Simulation summary

Cu2O (space group Pn-3m), -1.5% uniaxial strain along [110] | HSE06 | calculated band gap: 2.0 eV; vs lab value: unstrained Cu2O (Pn-3m): band gap = 2.17 eV
tetragonal Ca2IrH5 (space group I4mm, no. 107) | N12-SX | calculated band gap: 1.6 eV
AgSbF6 (space group R-3), at 6 GPa | HISS | calculated band gap: 5.0 eV
trigonal Pd2Sn3 (space group P-3m1, no. 164), on the lattice of Pd2Ga3 | LAK | calculated band gap: 0.0 eV
orthorhombic TiNbZn (space group Imm2, no. 44) | r²SCAN | calculated band gap: 0.0 eV
3C-AlN, +2.25% shear strain between [110] and [001] | TASK | calculated band gap: 4.5 eV; vs lab value: unstrained AlN (zincblende, F-43m): band gap = 5.34 eV
triclinic ordered LiIn0.5Al0.5SSe (space group P1, no. 1) | HSE06 | calculated band gap: 3.5 eV
trigonal CaCd2O3 (space group P-3m1, no. 164) | HSE06 | calculated band gap: 2.1 eV